Computed values

Q: What does PBEsol give for CdHgTe2 (R3m) (+3% uniaxial strain along [0001])?
A: The lattice parameter a is 4.555 Å, the c-axis length is 23.13 Å, the crystallographic density Dx is 6.811 g cm⁻³, the nearest-neighbor distance averaged over all atoms is 2.819 Å, the minimum first-shell coordination distance d_min of Cd is 2.813 Å and the longest Cd bond length in the first coordination shell is 2.837 Å.